Computed values

reduced-density amorphous InGaZnO4 (ρ = 5.53 g cm⁻³), O atom (bonded to 2 Ga and 1 Zn; 3.43 Å from the defect) at an O vacancy (charge +2; the missing O was bonded to 2 In and 2 Ga; nearest metals In at 2.3 Å, Ga at 2.5 Å, In at 2.6 Å, Ga at 3.0 Å and Ga at 3.3 Å) by r2SCAN (remark: such values missed their lab check; a learned potential made the glass) => quadrupole coupling C_Q of ¹⁷O -5.22 MHz, field-gradient asymmetry η 0.72